Compound	Space group	System	Method	Result	observed
wurtzite ZnS	P63mc, hexagonal	(10-10) face	r2SCAN+rVV10	IP 6.2 eV	ZnS (phase not stated): ionisation energy = 7.6 eV
MnAl6C4	P-3m1, trigonal	(10-10) face	r²SCAN	surface energy σ 1.5 J/m²	-
Li2VO2	P-3m1, trigonal	-	r²SCAN	enthalpy of formation -2.1 eV atom⁻¹	-
RbSn2P2	R-3m, rhombohedral	-	r2SCAN, from the Fermi surface	mean plasma frequency 2.15 eV	-